Calculated properties

A (001) slab of ZrIr [No. 63] (6.5 Å thick film) was studied in DFT (PBEsol), where its γ_surf equals 2.22 J/m². Within PET-OMat-S (machine-learned potential), a (110) slab of Al2SiS [No. 122] (3.9 Å thick film) is found to have a γ_surf of 0.56 J/m². Within PET-MAD-S 1.6 (machine-learned potential), a (10-10) slab of Sc6PtTe2 [No. 189] (6.7 Å thick film) is found to have a γ_surf of 0.92 J/m². A (11-20) slab of YSc2S3 [No. 164] (3.7 Å thick film) was studied in MACE-MPA-0 (machine-learned potential), where its γ_surf equals 0.86 J/m². Within r2SCAN meta-GGA, a (001) slab of YAgS2 [No. 12] (12.2 Å thick film) is found to have a γ_surf of 1.09 J/m². A (100) slab of Ba2Mg6In [No. 12] (15.9 Å thick film) was studied in HISS (remark: doubtful: it includes the strain energy of another functional's geometry), where its γ_surf equals 0.47 J/m². Within r2SCAN meta-GGA, the (010) surface of Hf2PtGe2 [C2/m] (6.1 Å film) is found to have a γ_surf of 1.92 J/m². A (10-11) slab of Nb2O3 [No. 148] (12.5 Å thick film) was studied in HSE06 hybrid DFT, where its γ_surf equals 0.77 J/m². A (10-10) slab of Hf6PtSe2 [No. 189] (12.8 Å thick film) was studied in r2SCAN meta-GGA, where its γ_surf equals 1.21 J/m². Within r2SCAN meta-GGA, a (11-20) slab of Mg3TiRh4 [No. 166] (10.9 Å thick film) is found to have a γ_surf of 1.83 J/m². Within mBEEF, the (001) surface of Ti2Ga [Cmcm] (11.3 Å film) (remark: doubtful: it includes the strain energy of another functional's geometry) is found to have a γ_surf of 1.88 J/m². A (010) slab of Ag2SnTe3 [No. 43] (6.8 Å thick film) was studied in HISS (remark: doubtful: it includes the strain energy of another functional's geometry), where its γ_surf equals 0.35 J/m². Within BEEF-vdW, the (10-10) surface of HfTiGe [P-62m] (18.2 Å film) (remark: doubtful: it includes the strain energy of another functional's geometry) is found to have a γ_surf of 2.29 J/m². Within DFT (PBEsol), a (0001) slab of Fe4Co [No. 164] (19.2 Å thick film) is found to have a γ_surf of 3.32 J/m². Within MS0, a (110) slab of Pd2Ag2Al [No. 139] (6.1 Å thick film) (remark: doubtful: it includes the strain energy of another functional's geometry) is found to have a γ_surf of 1.32 J/m². Within r2SCAN+SOC, a (110) slab of NbCu2Zn3 [No. 123] (8.0 Å thick film) (remark: doubtful: it includes the strain energy of another functional's geometry) is found to have a γ_surf of 1.66 J/m².